Formula & Symmetry & Functional & Remark & Contribution of {100} to the surface area of the equilibrium crystal shape (ECS) [%] \\
\hline
KThPt$_4$ & #166 & r²SCAN & with most of the surface rearranged & 0.0 \\